formula & space group & functional & volume [Å³ per atom] \\
\hline
In4SbAs3 & Cmcm & r2SCAN+rVV10 & 31 \\
LuK$_{3}$H$_{6}$ & P2$_{1}$/c & HSE06 & 19 \\
Zn$_{3}$Be$_{12}$Cu$_{8}$Zr$_{2}$Sc$_{4}$ & C2/m & r2SCAN & 12 \\
Zn$_{3}$IrCa & P4/nmm & r2SCAN & 19 \\